Calculated properties

Formula; Space group; Case; Method; Remark; Relative decrease in lattice thermal conductivity κL at room temperature [%]; Defect contribution to the thermal resistivity at room temperature [m K/kW]
3C-silicon carbide; F-43m, cubic; hafnium dopant on a carbon site (Hf_C), charge state +2, off-site Hf (interstitial–vacancy-like), free-carrier scattering neglected, defect concentration 1×10²⁰ cm⁻³; PBEsol (partly with r2SCAN force constants) + T-matrix and Boltzmann transport; "the same calculation in r2SCAN missed its lab check on dopants that give free carriers; the defect's scattering is probably a little low; may not be converged in the phonon mesh; from a small supercell, whose images affect the defect strongly"; 78; 7.3
wurtzite GaN; P63mc; interstitial Li, charge +1, no free-carrier scattering, 1e20 defects/cm³, averaged over directions; r2SCAN + T-matrix and Boltzmann transport; "this method missed its lab check on dopants that give free carriers; the defect's scattering is probably a little low"; 33; 2.0